First-principles data

When hexagonal SnGaZr4N2 [No. 187] is calculated with MACE-MPA-0 (machine-learned potential) (remark: without LO-TO splitting), the ω_max(Γ) is 422 cm^-1. When cubic CuZnIrTi [No. 216] is calculated with DFT (PBEsol), the frequency of the lowest Γ-point optical mode (negative values denote imaginary frequencies) is 128.1 cm^-1. When monoclinic Ba4Sb3AsO14 [No. 12] is calculated with r²SCAN+D3(BJ) (remark: doubtful: it includes the strain energy of another functional's geometry), the formation energy from the elements is -2.22 eV/atom. We ran hybrid DFT (HSE06) on RhIn2 [Fm-3m] and found that its single-crystal elastic constant C44 is 31.56 GPa, its ν_VRH is 0.362, its polycrystalline longitudinal elastic wave velocity v_l is 4.111 km s⁻¹, its S-wave velocity of the polycrystalline material is 1.909 km s⁻¹ and its elastic Debye temperature θ_D is 232.0 K. When rhombohedral YCaSbS [No. 160] is calculated with PET-OMat-S (machine-learned potential) (remark: without LO-TO splitting), the ω_max(Γ) is 201 cm^-1. When orthorhombic AlCu [No. 51] is calculated with revTPSS, the density of states N(E) averaged over approximately E_F ± 0.4 eV is 0.220 states/eV per atom. When monoclinic InTl3K2Br6 [No. 5] ((001) biaxial strain, ε = +1.5%) is calculated with mTASK, the calculated lowest direct bandgap is 4.644 eV. We ran DFT (r2SCAN) on orthorhombic HgZn2STe2 [No. 44] and found that its frequency of the lowest Γ-point optical mode (negative values denote imaginary frequencies) is 26.38 cm^-1. We ran DFT (PBEsol) on HfZr4TiSn2 [C2/m] and found that its bulk modulus K is 112 GPa. We ran DFT (PBEsol) on Ga5P3Sb2 [R3m] (+1.6% uniaxial strain along [11-20]) and found that its E_strain is 1.758 meV atom⁻¹ and its applied uniaxial stress (σ > 0 for tension) is 1.464 GPa. We ran hybrid DFT (HSE06) on orthorhombic ZnMgSe2 [No. 31] (lattice fixed to that of MgCdSe2) and found that its calculated lowest direct bandgap is 1.988 eV. When Y2ZrScP2 [Immm] is calculated with hybrid DFT (HSE06), the bulk modulus K is 92 GPa.